1. tetragonal SnMoO<sub>4</sub> (I4<sub>1</sub>md), temperature: 300 K: DFT-r2SCAN cubic forces at classical thermal displacements percent of harmonic 14, four phonon percent of heat carrying phonons scattering 2, tunnelling percent of conductivity 2
2. tetragonal lithium monosilicide (I4<sub>1</sub>/a), hole transport: r2SCAN + spin-orbit coupling (remark: The undoped crystal's own electrons and holes change the coefficient by 10 μV/K or more up to 10¹⁹ per cm³ at 300 K, up to 10²⁰ at 600 K and up to 10²⁰ at 900 K, and the second set's often at heavier doping and lower temperature too. Those values, of which some even have their sign reversed, hang on the gap, and on giving electrons and holes the same relaxation time. r2SCAN usually makes a gap too narrow. HSE06 gives these bands a gap of 0.23 eV) Seebeck coefficient at 600 K (doping 1e+18 per cm³) -33 μV/K, Seebeck coefficient at 600 K (doping 1e+19 per cm³) 10 μV/K, Seebeck coefficient at 600 K (doping 1e+20 per cm³) 160 μV/K, Seebeck coefficient at 600 K (doping 1e+21 per cm³) 74 μV/K